Task: estimate the OrbMol (a learned potential, on PBE0 structures) result for the insertion reaction of CClBr with the H3Si–SiCl3 σ bond.
Answer: insertion barrier ΔE‡ 1.60 kJ mol⁻¹, reaction energy ΔE -333.67 kJ mol⁻¹ and triplet energy of the inserting species relative to its singlet 76.16 kJ mol⁻¹

Q: What does CCSD(T) at the basis limit give for the insertion reaction of B(OH) with the H3Si–SiH2OH σ bond?
A: The insertion barrier ΔE‡ is 32.13 kJ mol⁻¹, the reaction energy ΔE is -181.23 kJ mol⁻¹ and the triplet energy of the inserting species relative to its singlet is 299.75 kJ mol⁻¹.

Task: estimate the OrbMol (a learned potential, on PBE0 structures) result for the insertion reaction of SiCl(SiH3) with the H3Si–SiH3 σ bond.
Answer: insertion barrier ΔE‡ 19.07 kJ mol⁻¹, reaction energy ΔE -190.56 kJ mol⁻¹ and triplet energy of the inserting species relative to its singlet 107.79 kJ mol⁻¹

Task: estimate the CCSD(T) (PySCF, basis: jun-cc-pV(T+d)Z, threshold: 3e-05) result for the insertion of CF(OH) into H3Si-SiH3.
Answer: insertion barrier ΔE‡ 71.31 kJ mol⁻¹, reaction energy ΔE -158.38 kJ mol⁻¹ and triplet energy of the inserting species relative to its singlet 235.47 kJ mol⁻¹

Task: estimate the OrbMol (a learned potential, on PBE0 structures) result for the insertion reaction of SiH(NH2) with the H3C–SiH3 σ bond.
Answer: insertion barrier ΔE‡ 103.05 kJ mol⁻¹, reaction energy ΔE -139.16 kJ mol⁻¹ and triplet energy of the inserting species relative to its singlet 185.13 kJ mol⁻¹

Q: What does HSE06 (PySCF) give for the insertion reaction of AlH with the H3Si–SnH3 σ bond?
A: The insertion barrier ΔE‡ is -5.21 kJ mol⁻¹, the reaction energy ΔE is -139.51 kJ mol⁻¹ and the triplet energy of the inserting species relative to its singlet is 161.94 kJ mol⁻¹.

Task: estimate the MP2 (PySCF) result for the insertion reaction of P(NH2) with the H3Si–SiH3 σ bond.
Answer: insertion barrier ΔE‡ 8.47 kJ mol⁻¹, reaction energy ΔE -231.81 kJ mol⁻¹ and triplet energy of the inserting species relative to its singlet -13.29 kJ mol⁻¹

Q: What does MP2 (PySCF) give for the insertion reaction of AlF with the F3Si–OH σ bond?
A: The insertion barrier ΔE‡ is 65.36 kJ mol⁻¹ and the reaction energy ΔE is -68.75 kJ mol⁻¹.

Q: What does CCSD(T) (PySCF, jul-cc-pV(D+d)Z) give for the insertion reaction of Al(SiH3) with the H3Si–SiH3 σ bond?
A: The insertion barrier ΔE‡ is 62.58 kJ mol⁻¹, the reaction energy ΔE is -109.44 kJ mol⁻¹ and the triplet energy of the inserting species relative to its singlet is 137.40 kJ mol⁻¹.

Q: What does OrbMol (a learned potential, on PBE0 structures) give for the insertion reaction of CH(NH2) with the H3C–SiH3 σ bond?
A: The insertion barrier ΔE‡ is 46.11 kJ mol⁻¹ and the triplet energy of the inserting species relative to its singlet is 150.77 kJ mol⁻¹.

Task: estimate the MP2 (Psi4) result for the insertion reaction of BCl with the H3Si–SiH2Cl σ bond.
Answer: insertion barrier ΔE‡ 13.40 kJ mol⁻¹, reaction energy ΔE -234.48 kJ mol⁻¹ and triplet energy of the inserting species relative to its singlet 217.95 kJ mol⁻¹

Q: What does CCSD(T) at the basis limit give for the insertion reaction of GeCl2 with the H3C–SiH3 σ bond?
A: The insertion barrier ΔE‡ is 165.00 kJ mol⁻¹, the reaction energy ΔE is -56.16 kJ mol⁻¹ and the triplet energy of the inserting species relative to its singlet is 273.47 kJ mol⁻¹.

Task: estimate the CCSD(T) at the basis limit result for the insertion of SiH(SiH3) into H3C-SiH2SiH3.
Answer: insertion barrier ΔE‡ 25.74 kJ mol⁻¹, reaction energy ΔE -233.04 kJ mol⁻¹ and triplet energy of the inserting species relative to its singlet 64.17 kJ mol⁻¹

Q: What does ωB97M-V (Psi4, def2-TZVPD) give for the insertion reaction of Al(CH3) with the H3C–SiH2Cl σ bond?
A: The insertion barrier ΔE‡ is 110.72 kJ mol⁻¹, the reaction energy ΔE is -90.86 kJ mol⁻¹ and the triplet energy of the inserting species relative to its singlet is 223.58 kJ mol⁻¹.

Task: estimate the OrbMol (a learned potential, on PBE0 structures) result for the insertion reaction of AlF with the H3Si–SiH2Cl σ bond.
Answer: insertion barrier ΔE‡ 134.54 kJ mol⁻¹, reaction energy ΔE -39.78 kJ mol⁻¹ and triplet energy of the inserting species relative to its singlet 70.23 kJ mol⁻¹

Q: What does CCSD(T) at the basis limit give for the insertion reaction of Al(CH3) with the H3Si–SiH2OH σ bond?
A: The insertion barrier ΔE‡ is 61.61 kJ mol⁻¹, the reaction energy ΔE is -105.94 kJ mol⁻¹ and the triplet energy of the inserting species relative to its singlet is 205.22 kJ mol⁻¹.

Q: What does CCSD(T) at the basis limit give for the insertion reaction of CHCl with the H3Si–SiH3 σ bond?
A: The insertion barrier ΔE‡ is 4.06 kJ mol⁻¹, the reaction energy ΔE is -383.92 kJ mol⁻¹ and the triplet energy of the inserting species relative to its singlet is 30.59 kJ mol⁻¹.

Task: estimate the OrbMol (a learned potential, on PBE0 structures) result for the insertion reaction of AlBr with the H3Si–SiH3 σ bond.
Answer: insertion barrier ΔE‡ 136.05 kJ mol⁻¹, reaction energy ΔE -57.91 kJ mol⁻¹ and triplet energy of the inserting species relative to its singlet 117.28 kJ mol⁻¹

Q: What does OrbMol (a learned potential, on PBE0 structures) give for the insertion reaction of BCl with the H3Si–SiH3 σ bond?
A: The insertion barrier ΔE‡ is 68.89 kJ mol⁻¹, the reaction energy ΔE is -215.10 kJ mol⁻¹ and the triplet energy of the inserting species relative to its singlet is 203.64 kJ mol⁻¹.

Task: estimate the OrbMol (a learned potential, on PBE0 structures) result for the insertion reaction of CClBr with the H3Si–SiH3 σ bond.
Answer: insertion barrier ΔE‡ 9.37 kJ mol⁻¹, reaction energy ΔE -325.21 kJ mol⁻¹ and triplet energy of the inserting species relative to its singlet 76.16 kJ mol⁻¹

Task: estimate the ωB97M-V (PySCF, basis: def2-TZVPD, spin orbit: False) result for the GaH + ClH2Si–F insertion reaction.
Answer: insertion barrier ΔE‡ 63.42 kJ mol⁻¹ and reaction energy ΔE -31.42 kJ mol⁻¹

Q: What does ωB97M-V (PySCF, def2-TZVPD, basis: jun-cc-pV(Q+d)Z) give for the insertion of Al(CH3) into H3Si-SiH3?
A: The insertion barrier ΔE‡ is 91.02 kJ mol⁻¹, the reaction energy ΔE is -99.48 kJ mol⁻¹ and the triplet energy of the inserting species relative to its singlet is 221.31 kJ mol⁻¹.

Q: What does OrbMol (a learned potential, on PBE0 structures) give for the insertion of Al(SH) into H3Si-SiH3?
A: The insertion barrier ΔE‡ is 120.98 kJ mol⁻¹ and the triplet energy of the inserting species relative to its singlet is 131.48 kJ mol⁻¹.

Q: What does CCSD(T) (PySCF, jul-cc-pV(D+d)Z) give for the insertion of Al(OH) into H3Si-SiH3?
A: The insertion barrier ΔE‡ is 161.58 kJ mol⁻¹, the reaction energy ΔE is -52.60 kJ mol⁻¹ and the triplet energy of the inserting species relative to its singlet is 287.70 kJ mol⁻¹.

Task: estimate the CCSD(T) at the basis limit result for the insertion reaction of Si(SiH3)2 with the H3C–SiH3 σ bond.
Answer: insertion barrier ΔE‡ 34.55 kJ mol⁻¹, reaction energy ΔE -221.65 kJ mol⁻¹ and triplet energy of the inserting species relative to its singlet 46.36 kJ mol⁻¹

Q: What does CCSD(T) (Psi4, jul-cc-pV(D+d)Z) give for the insertion reaction of AlBr with the H3C–SiH3 σ bond?
A: The insertion barrier ΔE‡ is 199.48 kJ mol⁻¹, the reaction energy ΔE is -52.09 kJ mol⁻¹ and the triplet energy of the inserting species relative to its singlet is 275.49 kJ mol⁻¹.

Q: What does OrbMol (a learned potential, on PBE0 structures) give for the insertion reaction of CHI with the H3C–SiH2SiH3 σ bond?
A: The insertion barrier ΔE‡ is 11.29 kJ mol⁻¹, the reaction energy ΔE is -372.72 kJ mol⁻¹ and the triplet energy of the inserting species relative to its singlet is 11.09 kJ mol⁻¹.

Task: estimate the MP2 (Psi4) result for the insertion reaction of Ga(SH) with the H3Sn–SnH3 σ bond.
Answer: insertion barrier ΔE‡ 79.07 kJ mol⁻¹, reaction energy ΔE -73.53 kJ mol⁻¹ and triplet energy of the inserting species relative to its singlet 275.31 kJ mol⁻¹

Q: What does OrbMol (a learned potential, on PBE0 structures) give for the insertion of CF(OH) into H3Si-SnH3?
A: The insertion barrier ΔE‡ is 82.48 kJ mol⁻¹, the reaction energy ΔE is -130.85 kJ mol⁻¹ and the triplet energy of the inserting species relative to its singlet is 247.77 kJ mol⁻¹.

Task: estimate the MP2 (PySCF) result for the insertion reaction of Al(CH3) with the H3Si–SnH3 σ bond.
Answer: insertion barrier ΔE‡ 43.67 kJ mol⁻¹, reaction energy ΔE -130.35 kJ mol⁻¹ and triplet energy of the inserting species relative to its singlet 186.20 kJ mol⁻¹

Task: estimate the HSE06 (PySCF) result for the insertion reaction of SiCl2 with the H3Si–SnH3 σ bond.
Answer: insertion barrier ΔE‡ 54.95 kJ mol⁻¹, reaction energy ΔE -137.66 kJ mol⁻¹ and triplet energy of the inserting species relative to its singlet 201.92 kJ mol⁻¹

Q: What does OrbMol (a learned potential, on PBE0 structures) give for the insertion of SiH(OH) into H3C-SiH3?
A: The insertion barrier ΔE‡ is 85.09 kJ mol⁻¹, the reaction energy ΔE is -164.65 kJ mol⁻¹ and the triplet energy of the inserting species relative to its singlet is 178.46 kJ mol⁻¹.